First-principles data

When orthorhombic FeMn$_{2}$B$_{2}$ [Cmmm, No. 65] is calculated with r2SCAN meta-GGA, the largest atomic magnetic moment is 2.54 Bohr magnetons, the J$_{s}$ is 1.70 T, the spin polarization ratio at the Fermi energy (absolute value) is 36 % and the lowest energy among non-FM spin configurations, referenced to FM is 53 meV per magnetic atom.

We ran r2SCAN meta-GGA on hexagonal MgSc$_{3}$O [P6$_{3}$/mmc, No. 194] (remark: the magnetic order is undecided) and found that its largest atomic magnetic moment is 0.11 Bohr magnetons, its J$_{s}$ is 0.01 T and its spin polarization ratio at the Fermi energy (absolute value) is 18 %.